We ran r2SCAN on BiAuO2 [R-3m, no. 166] and found that its average electron effective mass is 0.46 m0.
When La2ZrN2S2 [I4/mmm, no. 139] is calculated with r2SCAN, the average electron effective mass is 0.34 m0.
When ordered Al2CSe0.5S0.5 [I-4, no. 82] is calculated with r2SCAN, the average electron effective mass is 0.33 m0.
When Rb3Ge2TaO8 [P-3m1] is calculated with r2SCAN, the average electron effective mass is 0.88 m0.
We ran r2SCAN on B2S3 (diboron trisulfide) [Cc, no. 9] and found that its average electron effective mass is 0.72 m0.
When K3Na2SnP3 [Cmce] is calculated with r2SCAN+rVV10, the average electron effective mass is 0.26 m0.
We ran r2SCAN+rVV10 on C2H8NNaO6P2 [P-1, no. 2] and found that its average electron effective mass is 0.81 m0.
We ran r2SCAN+rVV10 on KCuCdS2 [P2/c] and found that its average electron effective mass is 0.50 m0.